DFT results

HSE06 + spin-orbit coupling run on BiGeTe3 (C2/m), electrons finished: maximum power factor per unit relaxation time (PF/τ) at 300 K = 22 ×10¹⁰ W/(m K² s), maximum power factor per unit relaxation time (PF/τ) at 600 K = 33 ×10¹⁰ W/(m K² s), maximum power factor per unit relaxation time (PF/τ) at 900 K = 38 ×10¹⁰ W/(m K² s)
r²SCAN+rVV10 and r²SCAN run on orthorhombic GaTeCl (Pnnm) finished: Raman shift of the strongest line = 142 cm-1, percentage contribution of the strongest mode to the total integrated Raman intensity = 38, Raman scattering efficiency of the most intense mode = 1800 ×10⁻⁹ per cm per sr, total Raman scattering efficiency = 4700 ×10⁻⁹ per cm per sr, average electronic dielectric constant = 5.59
HSE06 + spin-orbit coupling run on Suzuki-type Li₆MgBr₈, electron carriers finished: maximum power factor per unit relaxation time (PF/τ) at 300 K = 2.4 ×10¹⁰ W/(m K² s), maximum power factor per unit relaxation time (PF/τ) at 600 K = 6.6 ×10¹⁰ W/(m K² s), maximum power factor per unit relaxation time (PF/τ) at 900 K = 12 ×10¹⁰ W/(m K² s)
DFT (r2SCAN) run on monoclinic InIrSe₃ (C2/m) finished: 1D u_rms(In) at 298 K = 0.106 Å, 1D u_rms(Ir) at 298 K = 0.073 Å, 1D u_rms(Se) at 298 K = 0.087 Å
DFT (r2SCAN) run on ScP3O9 (Cc) finished: high-frequency dielectric constant = 2.62, ionic contribution to the dielectric constant = 3.68, refr. index = 1.62, n_max − n_min = 0.022, below-bandgap Fresnel reflectance = 0.056, electronic dipole polarizability = 14.5 Å³ per formula unit
r²SCAN and HSE06 run on pyrochlore Yb₂Ge₂O₇ finished: ν of the strongest IR band = 402 cm-1, infrared intensity IIR of the strongest IR-active phonon = 3438 km/mol, total IR intensity = 8376 km/mol, largest ωLO among the polar modes = 714 cm-1
PBEsol + spin-orbit coupling run on orthorhombic La₂Ir₂Cu (Immm) finished: intraband plasma frequency Ωp = 3.8 eV, root mean square electron velocity on the Fermi surface = 0.43 ×10⁶ m/s, ħω_ln = 8.2 meV, Allen–Dynes root-mean-square phonon frequency ω2 = 9.9 meV, electron-phonon coupling constant λ times mean square phonon energy = 61 meV², phonon energy at which the cumulative electron-phonon coupling λ(ω) reaches half its total = 8.2 meV
DFT (r2SCAN) run on monoclinic K₂Al₂O₃F₂ (C2/m) (remark: without LO-TO splitting) finished: top zone-centre optical mode = 984 cm-1
r²SCAN + spin-orbit coupling run on orthorhombic BaPdAs₂ (Cmcm) (remark: The undoped crystal's own electrons and holes change the coefficient by 10 μV/K or more up to 10²¹ per cm³ at 300 K, up to 10²¹ at 600 K and up to 10²¹ at 900 K, and the second set's often at heavier doping and lower temperature too. Those values, of which some even have their sign reversed, hang on the overlap, and on giving electrons and holes the same relaxation time. r2SCAN can close a real gap. HSE06 gives these bands no gap) finished: intrinsic σ/τ along the a axis at 300 K = 290 ×10¹⁸ per Ω m s, intrinsic σ/τ along the a axis at 600 K = 300 ×10¹⁸ per Ω m s, intrinsic σ/τ along the a axis at 900 K = 300 ×10¹⁸ per Ω m s, undoped electrical conductivity over relaxation time along the b axis at 300 K = 77 ×10¹⁸ per Ω m s, undoped electrical conductivity over relaxation time along the b axis at 600 K = 77 ×10¹⁸ per Ω m s, undoped electrical conductivity over relaxation time along the b axis at 900 K = 77 ×10¹⁸ per Ω m s
r²SCAN+U and HSE06 run on SrMo2O2(P2O7)2 (P21/c) finished: high-frequency dielectric constant = 3.07, ionic contribution to the dielectric constant = 5.49, refr. index = 1.75, n_max − n_min = 0.045, below-bandgap Fresnel reflectance = 0.075, electronic dipole polarizability = 28.6 Å³ per formula unit
DFT (r2SCAN) run on MoIr3 (P63/mmc) finished: F_vib(50 K) = 31 meV per atom, F_vib(100 K) = 28 meV per atom, F_vib(200 K) = 10 meV per atom, F_vib(298 K) = -18 meV per atom, F_vib(600 K) = -148 meV per atom, F_vib(1000 K) = -381 meV per atom
DFT (r2SCAN) run on kyawthuite (BiSbO₄), T/K = 300 finished: frequency at 50% cumulative lattice thermal conductivity = 54 cm-1, frequency at 90% cumulative lattice thermal conductivity = 212 cm-1
DFT (r2SCAN) run on cubic MgPdBi (F4̄3m) finished: temperature coefficient of resistance (TCR) at 300 K = 0.35 % per K, ρ(77 K) = 2.1 micro-ohm cm, lowest 8 nm nanowire resistivity among the three axes at 300 K = 25 micro-ohm cm, current-weighted MFP at 300 K = 12 nm, Drude lifetime τD at T = 300 K = 12 fs, electronic part of the thermal conductivity at 300 K derived from the electrical resistivity via the W–F law = 66 W/(m·K)
DFT (r2SCAN) run on monoclinic Ag₄CdGe₂S₇ (Cc) (remark: signs depend on the cell's orientation) finished: Pockels tensor component r13 (electronic part) = -1.80 pm/V, Pockels tensor component r21 (electronic part) = 1.37 pm/V, Pockels tensor component r51 (electronic part) = -1.74 pm/V, Pockels tensor component r33 (electronic part) = 1.73 pm/V, Pockels tensor component r62 (electronic part) = 1.29 pm/V, Pockels tensor component r11 (electronic part) = -2.83 pm/V
r²SCAN+rVV10 run on SiTe2 (I-42d), at 600 K finished: heat-carrier mean free path (median) = 13 nm, thermal-conductivity-weighted median phonon group velocity = 1.4 km s⁻¹, median lifetime of the phonons responsible for heat conduction = 9.5 ps
r²SCAN + spin-orbit coupling run on tetragonal Ba₂In₂O₅ (P4/mmm) (remark: The undoped crystal's own electrons and holes change the coefficient by 10 μV/K or more up to 10¹⁸ per cm³ at 600 K and up to 10¹⁹ at 900 K, and the second set's often at heavier doping and lower temperature too. Those values, of which some even have their sign reversed, hang on the gap, and on giving electrons and holes the same relaxation time. r2SCAN usually makes a gap too narrow. HSE06 gives these bands a gap of 1.45 eV) finished: intrinsic carrier concentration ni at T = 600 K = 4.2e+16 per cm³, intrinsic carrier concentration ni at T = 900 K = 8.5e+17 per cm³